## monoclinic HfO2, C interstitial defect, charge +1, spin 1/2, about C1 symmetry, nucleus: Hf with 7 O at 2.03 to 2.22 Å, 3.0 Å from the atom with the most spin
PBEsol on HSE06 geometries results
remark: the isotropic part lacks core polarization
isotropic component of the ¹⁷⁷Hf hyperfine tensor: 38.1 MHz
¹⁷⁷Hf anisotropic hyperfine parameter b (A∥ = a + 2b): 2.35 MHz